First-principles data

An Al-for-Hg substitution (Al_Hg) (site 2 of 2) in tetragonal Hg3ZnSe4 [I-42m] (1 in 12) was studied in BLYP+D3 (remark: doubtful: it includes the strain energy of another functional's geometry), where its substitution energy E_sub equals -1.8 eV.
Within r²SCAN+D3(BJ)-ATM, an O-for-N substitution (O_N) (5-fold site) in orthorhombic K2BC3N3 [Fdd2] (1 in 12) is found to have a substitution energy E_sub of -0.7 eV.
A Ba-for-Cs substitution (Ba_Cs) in trigonal CsRb3K2As2 [P3m1] (1 in 4) was studied in MS1 (remark: doubtful: it includes the strain energy of another functional's geometry), where its substitution energy E_sub equals -0.4 eV.
A Pb-for-Al substitution (Pb_Al) in tetragonal CuZn2AlTe4 [I-42m] (1 in 5) was studied in r²SCAN, where its substitution energy E_sub equals 1.5 eV.
Within LDA, a Mg-for-Ca substitution (Mg_Ca) (site 2 of 2) in two-layer pseudowollastonite (calcium metasilicate) [C2/c] (1 in 6) (remark: doubtful: it includes the strain energy of another functional's geometry) is found to have a substitution energy E_sub of 1.8 eV.
Ta substituting for V (site 2 of 2) in Mo2V2S3Se5 [Pm] (1 in 4) was studied in BEEF-vdW (remark: doubtful: it includes the strain energy of another functional's geometry), where its substitution energy E_sub equals -0.4 eV.
A Sn-for-Sb substitution (Sn_Sb) (next to 1 Au, 2 Pt and 1 Sb) in rhombohedral Pt3AuSb8 [R-3] (1 in 16) was studied in PBEsol, where its substitution energy E_sub equals -0.1 eV.
An Au-for-Ag substitution (Au_Ag) in cubic Y2PdAg [Fm-3m] (1 in 8) was studied in r²SCAN+SOC (remark: doubtful: it includes the strain energy of another functional's geometry), where its substitution energy E_sub equals -1.3 eV.
An Ag-for-Al substitution (Ag_Al) in Heusler NbRu2Al (1 in 8) was studied in SCAN (remark: doubtful: it includes the strain energy of another functional's geometry), where its substitution energy E_sub equals 3.9 eV.
Within MACE-MPA-0 (machine-learned potential), a Sc-for-Hf substitution (Sc_Hf) (6-fold site) in monoclinic Hf3Co4Ge2Si2 [C2/m] (1 in 9) is found to have a substitution energy E_sub of -0.2 eV.
Within r²SCAN, a Mn-for-Sc substitution (Mn_Sc) (site 2 of 2) in rhombohedral Ba3Sc4O9 [R-3m] (1 in 12) is found to have a substitution energy E_sub of 4.4 eV.
Nb substituting for Cr in V7Cr [I4/mmm] (1 in 4) was studied in PET-OMat-S (machine-learned potential), where its substitution energy E_sub equals 0.5 eV.
Within WC, a Sb-for-P substitution (Sb_P) in tetragonal Ba4P2S [I41/amd] (1 in 8) (remark: doubtful: it includes the strain energy of another functional's geometry) is found to have a substitution energy E_sub of 0.4 eV.
A Re-for-Mo substitution (Re_Mo) in tetragonal Ta7Mo [P4/mmm] (1 in 4) was studied in PBEsol, where its substitution energy E_sub equals -0.6 eV.
An Ag-for-Mg substitution (Ag_Mg) in trigonal Mg3Y3PtPd2 [P31m] (1 in 9) was studied in PBEsol, where its substitution energy E_sub equals 0.1 eV.
A Se-for-P substitution (Se_P) in orthorhombic In3NP2 [Imm2] (1 in 10) was studied in r²SCAN, where its substitution energy E_sub equals -0.3 eV.